Calculated properties

4H-carborundum, boron-oxygen pair (BSi–OC), 4H polytype, charge 0, Cs symmetry, local vibrational mode: the only one, mostly of atoms other than the defect's B and O, in a phonon gap; r2SCAN (remark: its lab check passed, but had no case like this); Δω_harm (¹¹B→¹⁰B at defect B) 1.6 1/cm
B1 magnesia, titanium-hydrogen pair (Ti(Mg)–H(i)), charge +1, C3v symmetry, local vibrational mode: the highest of 2, mainly a stretch of Ti-H; r2SCAN; deuterium isotopic shift Δν in the harmonic approximation (D substituted for the defect H) -604.5 1/cm; harmonic frequency ratio r = ω(H)/ω(D) for deuterium substitution of the defect's hydrogen 1.397
bixbyite indium sesquioxide, zirconium-oxygen pair (Zr(In)–O(i)), charge -1, C1 symmetry, local vibrational mode: the 3rd highest of 5, mostly of atoms other than the defect's O; r2SCAN (remark: its lab check passed, but had no case like this; may lie within the host's longitudinal optical band); isotopic shift in harmonic frequency when the defect's ¹⁶O is replaced by ¹⁸O -3.4 1/cm; change in harmonic vibrational wavenumber when one ¹⁶O located 2.46 Å from the defect's oxygen is replaced by ¹⁸O -6.7 1/cm